Calculated properties

With HSE06, we obtain for NbMo3 (Fm-3m) (remark: doubtful: it includes the strain energy of another functional's geometry) a ΔEf of -0.1 eV per atom.
Calculations on bromine replacing selenium (site 2 of 3) in Zn6S2Se3Te (Cm, monoclinic) (1/9 substitution) with r2SCAN+D3(BJ) (remark: doubtful) yield a substitution energy E_sub of 1.9 eV.